Relaxed structures from a DFT study of Be on C's site next to Mg on C's site in C (Fd-3m)

They can include metastable forms, forms that only their symmetry keeps from distorting, and reference structures, such as a clean host or a free molecule. Many lattices were held, and may come from another functional. Learned potentials proposed many of the starting structures, and made any amorphous part.

A supercell with the defect (1 Be, 214 C and 1 Mg atoms, charge +1, net moment 1 μB), relaxed in HSE06:
216
Lattice="0 0 10.6793 0 -10.6793 0 10.6793 0 0" pbc="T T T"
C 4.064 -6.74 0.347
C 0.442 -10.236 0.444
C 4.007 -10.237 0.441
C 7.569 -10.239 0.444
C 2.224 -8.46 0.441
C 5.809 -8.479 0.434
C 9.337 -8.463 0.445
C 0.433 -6.688 0.444
C 7.568 -6.676 0.441
C 5.787 -4.893 0.443
C 9.344 -4.894 0.444
C 4.008 -3.106 0.45
C 7.567 -3.112 0.444
C 2.224 -1.331 0.445
C 5.791 -1.329 0.447
C 9.338 -1.328 0.445
C 0.436 -3.102 0.453
Mg 2.539 -5.245 0.805
C 3.112 -9.351 1.331
C 6.686 -9.355 1.331
C 10.223 -9.354 1.335
C 1.312 -7.59 1.343
C 4.931 -7.602 1.304
C 8.454 -7.565 1.333
C 6.681 -5.781 1.331
C 10.23 -5.782 1.332
C 4.918 -3.982 1.344
C 8.454 -4.002 1.335
C 3.112 -2.211 1.337
C 6.685 -2.214 1.336
C 10.215 -2.202 1.34
C 1.332 -0.442 1.336
C 4.897 -0.443 1.334
C 8.453 -0.443 1.335
C 1.218 -3.864 1.452
Be 3.674 -6.336 1.885
C 2.222 -10.236 2.226
C 5.788 -10.236 2.224
C 9.338 -10.237 2.226
C 0.424 -8.473 2.224
C 4.005 -8.478 2.223
C 7.567 -8.457 2.224
C 5.807 -6.674 2.223
C 9.342 -6.675 2.225
C 0.429 -4.893 2.242
C 7.567 -4.891 2.225
C 2.219 -3.087 2.249
C 5.802 -3.094 2.223
C 9.338 -3.109 2.228
C 0.44 -1.325 2.23
C 4.006 -1.33 2.227
C 7.568 -1.329 2.225
C 2.128 -6.743 2.294
C 4.064 -4.798 2.291
C 1.327 -9.352 3.117
C 4.898 -9.349 3.117
C 8.453 -9.344 3.115
C 6.68 -7.567 3.116
C 10.228 -7.566 3.116
C 1.311 -5.793 3.141
C 8.454 -5.783 3.116
C 3.124 -3.978 3.143
C 6.683 -3.997 3.117
C 10.216 -3.993 3.133
C 1.327 -2.196 3.14
C 4.897 -2.217 3.118
C 8.452 -2.219 3.118
C 3.114 -0.442 3.117
C 6.676 -0.443 3.115
C 10.228 -0.44 3.118
C 3.087 -7.6 3.151
C 4.931 -5.755 3.152
C 0.439 -10.236 4.009
C 4.005 -10.236 4.008
C 7.564 -10.233 4.005
C 2.214 -8.48 4.03
C 5.785 -8.454 4.004
C 9.34 -8.456 4.006
C 0.424 -6.674 4.024
C 4.005 -6.674 4.029
C 7.567 -6.674 4.007
C 2.223 -4.892 4.012
C 5.809 -4.884 4.029
C 9.335 -4.895 4.014
C 0.442 -3.109 4.014
C 4.003 -3.092 4.025
C 7.567 -3.11 4.008
C 2.224 -1.322 4.017
C 5.787 -1.33 4.006
C 9.343 -1.333 4.007
C 3.113 -9.355 4.905
C 6.675 -9.344 4.894
C 10.231 -9.345 4.894
C 1.327 -7.568 4.902
C 4.898 -7.567 4.899
C 8.453 -7.565 4.894
C 3.112 -5.781 4.901
C 6.685 -5.782 4.904
C 10.223 -5.785 4.905
C 1.333 -4.003 4.899
C 4.898 -3.996 4.902
C 8.452 -4 4.9
C 3.116 -2.212 4.906
C 6.676 -2.221 4.895
C 10.231 -2.221 4.9
C 1.331 -0.441 4.901
C 4.897 -0.443 4.895
C 8.453 -0.443 4.895
C 2.223 -10.239 5.789
C 5.786 -10.234 5.784
C 9.343 -10.235 5.785
C 0.44 -8.459 5.787
C 4.005 -8.458 5.786
C 7.564 -8.455 5.783
C 2.222 -6.677 5.786
C 5.788 -6.675 5.786
C 9.338 -6.676 5.787
C 0.441 -4.894 5.787
C 4.007 -4.891 5.787
C 7.569 -4.894 5.789
C 2.225 -3.111 5.787
C 5.788 -3.11 5.787
C 9.344 -3.113 5.787
C 0.443 -1.334 5.788
C 4.006 -1.329 5.788
C 7.565 -1.334 5.786
C 1.332 -9.351 6.67
C 4.897 -9.346 6.672
C 8.453 -9.345 6.672
C 3.114 -7.568 6.67
C 6.676 -7.566 6.672
C 10.229 -7.569 6.67
C 1.332 -5.786 6.67
C 4.897 -5.784 6.671
C 8.453 -5.785 6.672
C 3.115 -4.002 6.671
C 6.68 -4 6.673
C 10.233 -4.004 6.674
C 1.334 -2.224 6.675
C 4.9 -2.218 6.67
C 8.455 -2.223 6.675
C 3.117 -0.443 6.673
C 6.676 -0.443 6.672
C 10.233 -0.446 6.675
C 0.443 -10.238 7.564
C 4.006 -10.239 7.558
C 7.565 -10.236 7.563
C 2.225 -8.467 7.552
C 5.787 -8.457 7.559
C 9.343 -8.457 7.563
C 0.44 -6.68 7.555
C 4.007 -6.677 7.558
C 7.568 -6.676 7.558
C 2.225 -4.895 7.559
C 5.792 -4.897 7.557
C 9.339 -4.895 7.557
C 0.445 -3.115 7.565
C 4.008 -3.11 7.558
C 7.567 -3.114 7.565
C 2.223 -1.33 7.559
C 5.787 -1.335 7.564
C 9.345 -1.336 7.565
C 3.117 -9.356 8.441
C 6.676 -9.345 8.45
C 1.328 -7.589 8.426
C 4.898 -7.568 8.445
C 8.453 -7.568 8.448
C 3.113 -5.787 8.439
C 6.685 -5.786 8.443
C 10.216 -5.79 8.432
C 1.338 -4.009 8.447
C 4.912 -3.992 8.432
C 3.123 -2.204 8.432
C 4.899 -0.442 8.447
C 10.232 -9.35 8.45
C 8.457 -4.005 8.454
C 6.681 -2.222 8.451
C 10.236 -2.227 8.456
C 1.334 -0.446 8.453
C 8.456 -0.446 8.453
C 2.225 -10.237 9.34
C 5.788 -10.238 9.339
C 9.344 -10.237 9.342
C 0.443 -8.463 9.339
C 4.004 -8.475 9.321
C 7.567 -8.458 9.339
C 2.221 -6.697 9.316
C 5.802 -6.673 9.323
C 9.339 -6.678 9.338
C 0.438 -4.902 9.331
C 4.01 -4.9 9.332
C 7.567 -4.895 9.341
C 2.226 -3.11 9.338
C 5.79 -3.113 9.342
C 9.348 -3.116 9.346
C 0.446 -1.336 9.345
C 4.007 -1.329 9.339
C 7.567 -1.336 9.343
C 1.224 -5.897 10.094
C 3.221 -3.88 10.106
C 4.898 -9.353 10.225
C 1.334 -9.349 10.232
C 8.453 -9.349 10.229
C 3.125 -7.592 10.207
C 6.683 -7.567 10.226
C 10.218 -7.581 10.223
C 4.919 -5.795 10.21
C 8.455 -5.785 10.231
C 6.678 -4.004 10.233
C 10.236 -4.009 10.239
C 1.338 -2.219 10.238
C 4.911 -2.205 10.22
C 8.456 -2.225 10.234
C 3.115 -0.443 10.232
C 6.679 -0.444 10.229
C 10.233 -0.445 10.233
